Calculated properties

PBEsol predicts that AgAl<sub>2</sub>O<sub>4</sub> in P2<sub>1</sub>/m, monoclinic has an E<sub>f</sub> of -2.18 eV/atom.

PBEsol gives the (211) surface plane of Y<sub>2</sub>Zr<sub>2</sub>O<sub>7</sub> (yttrium zirconate) in Fd-3m, cubic an E<sub>surf</sub> of 1.53 J/m2.

the study of doping limits (r2SCAN, against HSE06's band edges) gives SnGe<sub>2</sub>Se<sub>6</sub> in I-42d, tetragonal a p-type doping limit above the VBM of 0.03 eV, an n-type doping limit below the conduction band minimum of 0.25 eV and a larger of the n-type and p-type doping limits of 0.25 eV.

r²SCAN gives TlVO<sub>3</sub> (thallium metavanadate) in Pbcm, orthorhombic a surface energy weighted by Wulff facet area fractions of 0.25 J/m2, an equilibrium crystal shape (ECS) flatness of 1.23, an elongation of the Wulff shape of 1.6 and a formation energy of a 5-nanometer particle of -2.065 eV/atom.